{"formula": "a-Ta2O5 with a surface OH coverage of 4.7 per nm²", "case": "reaction Ru(dmbd)(CO)3 → Ru(dmbd)(CO)2* + CO (Ru(dmbd)(CO)3 = tricarbonyl(2,3-dimethylbutadiene)ruthenium), 1.27 nm² cell", "xc": "r²SCAN+rVV10", "remark": "one patch of a glass that a learned potential made; other bonds change too; the slab has a lower form", "Ru–O separation at the saddle point for the bond that forms [Å]": 2.70, "dTS(Ru–C) of the bond cleaved in the reaction [Å]": 2.89, "TS imaginary frequency (lower bound) [cm^-1]": 92}